Simulation summary

- layered hexagonal MoMgN₂, (0001)-plane biaxial strain: +3%: CHGNet 0.3.0+D3(BJ) (machine-learned potential) elastic strain energy 20.31 meV/atom, mean in-plane normal stress in the tension-positive convention 11.28 GPa